Computed values

amorphous InGaZnO4 quenched at 270 K/ps, O atom (neighbours Ga at 1.80 Å (which has 4 O), Ga at 1.91 Å (5 O), In at 2.18 Å (5 O); 1.93 Å from the defect) at an O vacancy (charge +2; the missing O was bonded to 1 In, 2 Ga and 1 Zn; nearest metals Ga at 2.1 Å, In at 2.2 Å, Ga at 2.3 Å, Zn at 2.4 Å and Ga at 3.6 Å) by r²SCAN (remark: not checked against measurements; a learned potential made the glass; without the cell's charged background, about 0.2 eV higher per unit of positive charge; with the core hole its sign may differ) => initial-state contribution to the O 1s binding energy shift from the average over O atoms in the defect-free film 0.86 eV, O 1s binding energy shift without final-state effects, relative to the same atom in the absence of the defect 0.96 eV